Calculated properties

r2SCAN predicts that CoNi6Pt [P-6m2] has a formation energy per atom of 0.0 eV atom⁻¹. r2SCAN gives strontium yttrium tantalate (Sr<sub>2</sub>YTaO<sub>6</sub>) [C2/m, No. 12] a formation energy per atom of -3.5 eV atom⁻¹.